First-principles data

With PET-OMAD-S (machine-learned potential), we obtain for wurtzite CdS (P63mc) (+0.5% [1-100] uniaxial strain) an elastic strain energy of 0.088 meV atom⁻¹ and a uniaxial stress (+ tensile, − compressive) of 0.232 GPa.
With PET-MAD-S 1.6 (machine-learned potential), we obtain for Pd8TeSe (C2) (ε_biax = +2% in the (001) plane, all other strains zero) an elastic strain energy of 11.52 meV atom⁻¹ and an average in-plane stress (tensile positive) of 5.432 GPa.